Computed values

* amorphous InGaZnO₄, Ga atom (bonded to 5 O; 3.65 Å from the defect) at an O vacancy (charge +2; the missing O was bonded to 1 In, 2 Ga and 1 Zn; nearest metals Ga at 2.3 Å, In at 2.4 Å, Ga at 2.5 Å, Ga at 2.8 Å and Zn at 2.9 Å): r²SCAN (remark: such values missed their lab check; a learned potential made the glass) quadrupole coupling C_Q of ⁷¹Ga -15.3 MHz, field-gradient asymmetry η 0.61